DFT results

According to GW (G0W0@PBE), cubic K1 Nb1 O3 (#221) (+2.25% shear strain between [001] and [110]) has a calculated lowest direct bandgap of 3.119 eV.
According to r2SCAN+SOC, zinc blende GeC (#216) has a calculated lowest direct bandgap of 3.744 eV.
According to HSE06@PBE, monoclinic Al2 Mg3 N4 (#15) (+2% biaxial strain in the (100) plane) has a calculated lowest direct bandgap of 3.708 eV.
According to r2SCAN, rhombohedral Cd1 S1 Sn1 Te1 (#160) (on the lattice of PbSnSTe) (remark: doubtful: the gap is so narrow that the bands may be crossed or inverted) has a calculated lowest direct bandgap of 0.147 eV.
According to revPBE, brannerite-type CdV2O6 (#12) (+1% biaxial strain in the (010) plane) has a calculated lowest direct bandgap of 2.311 eV.
At the HSE06 level, In3GaN4 (P3m1) (+1% biaxial strain in the (0001) plane) shows a calculated lowest direct bandgap of 0.997 eV.
According to PBEsol0, Mg2InVO6 (Cc) has a calculated lowest direct bandgap of 4.306 eV.
At the HSE06@PBE level, demicheleite-(Cl) (BiSCl) (+3% uniaxial strain along [001]) shows a calculated lowest direct bandgap of 2.598 eV. Experimentally, unstrained BiSCl (SbSI type, Pnma) has a band gap of 1.89 eV.